DFT results

Q: What does rev-vdW-DF2//r²SCAN+rVV10 give for SiH3Me adsorbed on α-cristobalite SiO2(101) with 4.9 single silanols per nm² (coverage 0.61 × 10¹⁴ cm⁻², molecular state) (remark: the same calculation in r2SCAN+rVV10 missed its lab check)?
A: The adsorption energy, defined as E(adsorbate/surface) − E(surface) − E(free adsorbate) is -0.29 eV.

Q: What does HSE06-D3//r²SCAN+rVV10 give for Mo(NMe2)4 adsorbed on Si(100)-(2×1), with one Cl on each dimer atom (coverage 0.85 × 10¹⁴ cm⁻², molecular state) (remark: not checked against measurements; the program warned about an electronic state; the gap nearly closes, so it's sensitive to the cell and method)?
A: The adsorption energy, defined as E(adsorbate/surface) − E(surface) − E(free adsorbate) is -0.87 eV.

Q: What does rev-vdW-DF2//r²SCAN+rVV10 give for SiMe3F adsorbed on bare α-Al2O3(0001) (coverage 0.73 per nm², intact) (remark: not checked against measurements; at best metastable, as a reacted form is lower in r2SCAN+rVV10)?
A: The adsorption energy, defined as E(adsorbate/surface) − E(surface) − E(free adsorbate) is -1.23 eV.

Q: What does RPA@PBEsol//r²SCAN+rVV10 give for SiMe3(OMe) adsorbed on amorphous HfO2 with 6.7 OH per nm² (coverage 0.84 per nm², intact) (remark: not checked against measurements; one small patch, and a learned potential made the glass)?
A: The adsorption energy, defined as E(adsorbate/surface) − E(surface) − E(free adsorbate) is -1.00 eV.